Computed values

| Crystal | System | Method | Remark | Nuclear quadrupole coupling constant C_Q of ¹⁷O [MHz] |
|---|---|---|---|---|
| low-density non-crystalline InGaZnO4 (mass density 5.24 g/cm³) | O atom (bonded to 1 In and 2 Ga; 3.83 Å from the defect) at interstitial H (charge +1; as a hydroxyl; nearest metals In at 2.6 Å, Zn at 2.6 Å, Ga at 2.7 Å, In at 2.8 Å and Zn at 2.8 Å) | HSE06 on r2SCAN geometries | such values missed their lab check; a learned potential made the glass | 4.84 |